First-principles data

Calculations on Ta3Sc2C4 (#12) with DFT (r2SCAN) yield an optical reflectivity R at 450 nm of 38 %, an optical reflectivity R at 550 nm of 44 %, an optical reflectivity R at 633 nm of 48 % and an optical reflectivity R at 650 nm of 49 %. Calculations on AlGa12Y3 (#123) with DFT (r2SCAN) yield an optical reflectivity R at 450 nm of 76 %, an optical reflectivity R at 550 nm of 76 %, an optical reflectivity R at 633 nm of 77 % and an optical reflectivity R at 650 nm of 78 %. With DFT (r2SCAN), we obtain for Ni2PdSe4 (P-1) an optical reflectivity R at 450 nm of 49 %, an optical reflectivity R at 550 nm of 57 %, an optical reflectivity R at 633 nm of 58 % and an optical reflectivity R at 650 nm of 59 %. Calculations on Hf3SnC2 (P63/mmc) with DFT (r2SCAN) yield an optical reflectivity R at 450 nm of 47 %, an optical reflectivity R at 550 nm of 49 %, an optical reflectivity R at 633 nm of 53 % and an optical reflectivity R at 650 nm of 54 %. Calculations on ZnCu2CaSi (#44) with DFT (r2SCAN) yield an optical reflectivity R at 450 nm of 61 %, an optical reflectivity R at 550 nm of 60 %, an optical reflectivity R at 633 nm of 57 % and an optical reflectivity R at 650 nm of 57 %. Calculations on AuPdNb2 (#123) with DFT (r2SCAN) yield an optical reflectivity R at 450 nm of 48 %, an optical reflectivity R at 550 nm of 57 %, an optical reflectivity R at 633 nm of 68 % and an optical reflectivity R at 650 nm of 69 %. With DFT (r2SCAN), we obtain for WFe2Be (Fm-3m) an optical reflectivity R at 450 nm of 51 %, an optical reflectivity R at 550 nm of 54 %, an optical reflectivity R at 633 nm of 55 % and an optical reflectivity R at 650 nm of 55 %. With DFT (r2SCAN), we obtain for AlIn4Ag3Ba2 (#115) an optical reflectivity R at 450 nm of 50 %, an optical reflectivity R at 550 nm of 53 %, an optical reflectivity R at 633 nm of 63 % and an optical reflectivity R at 650 nm of 63 %.